Within DD-PBE0 on HSE06 geometries, Ge on Al's site next to Zr on Al's site in α-Al2O3 [R-3c] (charge -1, spin 1/2, about C3 symmetry, nucleus: O with 4 Al at 1.81 to 2.02 Å, 4.2 Å from the atom with the most spin, mean of 3 alike) (remark: the sign means little, as η is near 1) is found to have a ¹⁷O NQCC of 2.16 MHz.
F incorporated on the O sublattice complexed with Ti incorporated on the Hf sublattice (F_O–Ti_Hf) in baddeleyite-type HfO2 (charge -1, spin 1, on the O site with 3 Hf at a mean 2.08 Å, about C1 symmetry, nucleus: O with 3 Hf at 2.10 to 2.19 Å and 1 Ti at 2.23 Å, 2.23 Å from the atom with the most spin) was studied in PBEsol on HSE06 geometries (remark: the sign means little, as η is near 1), where its ¹⁷O NQCC equals 0.33 MHz.
Within r2SCAN on HSE06 geometries, In incorporated on the Ga sublattice complexed with Zn incorporated on the Ga sublattice (In_Ga–Zn_Ga) in monoclinic Ga2O3 (charge 0, spin 1/2, on the Ga site with 4 O at a mean 1.84 Å and the Ga site with 6 O at a mean 2.00 Å, about Cs symmetry, nucleus: O with 3 Ga at 1.84 to 1.92 Å, 2.78 Å from the atom with the most spin, mean of 2 alike) is found to have a ¹⁷O NQCC of 6.59 MHz and an integrated spin magnetization in the atom's Voronoi volume of 0.023 electrons.
Within HSE06 hybrid DFT, Y incorporated on the Ti sublattice complexed with Y incorporated on the Ti sublattice (Y_Ti–Y_Ti) in anatase TiO2 (charge -1, spin 1/2, about C1 symmetry, nucleus: O with 3 Ti at 1.91 to 1.99 Å, 2.6 Å from the atom with the most spin) (remark: the sign means little, as η is near 1) is found to have a ¹⁷O NQCC of 1.17 MHz and an EFG asymmetry parameter η of 1.
Within r2SCAN on HSE06 geometries, F on O's site next to N on O's site in ZrSiO4 [I41/amd] (charge -1, spin 1/2, about Cs symmetry, nucleus: O with 1 Si at 1.62 Å and 2 Zr at 2.14 to 2.27 Å, 2.27 Å from the atom with the most spin) (remark: this charge is never the stable one) is found to have a ¹⁷O NQCC of -2.92 MHz and an integrated spin magnetization in the atom's Voronoi volume of 0.007 electrons.
Within r2SCAN on HSE06 geometries, Cl on O's site next to Ta on Zr's site in monoclinic ZrO2 [P21/c] (charge -1, spin 1/2, on the O site with 3 Zr at a mean 2.09 Å, about C1 symmetry, nucleus: O with 2 Zr at 2.06 to 2.13 Å and 1 Ta at 2.09 Å, 2.09 Å from the atom with the most spin) (remark: this charge is never the stable one; the sign means little, as η is near 1) is found to have a ¹⁷O NQCC of -1.47 MHz.
Pt incorporated on the Hf sublattice (Pt_Hf) in ordered Hf0.5Zr0.5O2 [Pc] (polar orthorhombic phase, Hf and Zr in alternate (001) planes, charge -3, spin 1/2, about C1 symmetry, nucleus: O with 2 Zr at 2.05 to 2.19 Å and 1 Hf at 2.15 Å, 2.64 Å from the atom with the most spin) was studied in DD-PBE0 on HSE06 geometries (remark: this charge is never the stable one; the sign means little, as η is near 1), where its ¹⁷O NQCC equals -1.30 MHz.
Mo on In's site next to a vacancy of In in bixbyite In2O3 [Ia-3] (charge +1, spin 1/2, on the In site with 6 O at a mean 2.18 Å and the In site with 6 O at a mean 2.19 Å, about C1 symmetry, nucleus: O with 4 In at 2.16 to 2.22 Å, 2.66 Å from the atom with the most spin) was studied in DD-PBE0 on HSE06 geometries (remark: this charge is never the stable one; the sign means little, as η is near 1), where its ¹⁷O NQCC equals -1.41 MHz.
Hf on Y's site in cubic Y2O3 [Ia-3] (charge 0, spin 1/2, on the Y site with 6 O at a mean 2.28 Å, about C1 symmetry, nucleus: O with 4 Y at 2.21 to 2.29 Å, 4.47 Å from the atom with the most spin) was studied in DD-PBE0 on HSE06 geometries (remark: the sign means little, as η is near 1), where its ¹⁷O NQCC equals -0.91 MHz.